monoclinic Ga₃AsPN (space group P2₁, monoclinic); PBE0 (remark: doubtful: it includes the strain energy of another functional's geometry); ΔE_mix vs. Cmc21 Ga₃P₂N and Cmc21 Ga₃As₂N 2.673 meV atom⁻¹